DFT results

bare Ru(0001), surface Ru atom (bonded to 9 Ru, and to 2 C and Mo of the adsorbate; 0.2 Å above the adsorbate-free surface's top heavy atom; one of 2 alike) beside intact adsorbed Mo(C6H6)2, coverage 0.99 per nm² | RPBE ΔSCF on r2SCAN+rVV10 geometries (remark: its lab check passed, but had no case like this; partly dissociated, with a bond stretched by over 18%; at best metastable, as a reacted form is lower) | binding energy of the Ru 3d5/2 photoemission line (zero at the Fermi level, calibrated using one measured line) 279.87 eV | ΔBE(Ru 3d5/2) vs. the substrate peak -0.13 eV